* Mg<sub>3</sub>HfPd<sub>4</sub> (space group P4/mmm), neutral Mg-on-Pd antisite (next to 8 Mg and 6 Pd), 32-atom cell: r2SCAN DOS within ~0.4 eV of E<sub>F</sub> 0.435 states/eV per atom
* BeCdSSe (space group P3m1), neutral Be-on-Cd antisite, 36-atom cell, from the pure elements: PBEsol+D3(BJ) (remark: doubtful: it includes the strain energy of another functional's geometry) formation enthalpy -0.59 eV